{"formula": "BeAlO4B", "sg": "P21", "xc": "DFT-HSE06", "magnetic moment per atom [μB per atom]": 0.00}
{"formula": "lithium cyanide", "sg": "P63mc", "xc": "DFT-r2SCAN", "magnetic moment per atom [μB per atom]": 0.00}
{"formula": "KRbCN2", "sg": "P-3m1", "xc": "DFT-r2SCAN", "magnetic moment per atom [μB per atom]": 0.00}
{"formula": "TlCd3CaNa", "sg": "P63mc", "xc": "DFT-r2SCAN", "magnetic moment per atom [μB per atom]": 0.00}
{"formula": "Fe3MnN4", "sg": "P3m1", "xc": "DFT-r2SCAN", "magnetic moment per atom [μB per atom]": 0.00}
{"formula": "Ge2ON2", "sg": "Cmc21", "xc": "DFT-PBE", "magnetic moment per atom [μB per atom]": 0.00}
{"formula": "CuSrSeF", "sg": "P4/nmm", "xc": "r²SCANh", "magnetic moment per atom [μB per atom]": 0.00}
{"formula": "Hg7F12", "sg": "P4/mmm", "xc": "DFT-r2SCAN", "magnetic moment per atom [μB per atom]": 0.00}
{"formula": "Ta3VS6", "sg": "P6322", "xc": "r²SCAN+rVV10", "remark": "the magnetic order is undecided", "magnetic moment per atom [μB per atom]": 0.00}
{"formula": "FeMnK3S4", "sg": "P1", "xc": "DFT-HSE06", "magnetic moment per atom [μB per atom]": 0.00}
{"formula": "titanium trisulfide", "sg": "P21/m", "xc": "DFT-HSE06", "magnetic moment per atom [μB per atom]": 0.00}
{"formula": "PtAgCs2Cl5", "sg": "P4/mmm", "xc": "DFT (LDA)", "magnetic moment per atom [μB per atom]": 0.00}